Computed values

1. Si, aluminum–vacancy complex (AlSi–VSi), charge -2, spin 1/2, about C2h symmetry, nucleus: Si with 4 Si at 2.35 to 2.36 Å, 3.98 Å from the atom with the most spin, mean of 4 alike: hybrid DFT (HSE06) Voronoi atomic spin population ρ 0.016 electrons, local s-channel spin population (PAW-sphere projection) 0.001 electrons, atomic p spin population ρp (PAW sphere) 0.007 electrons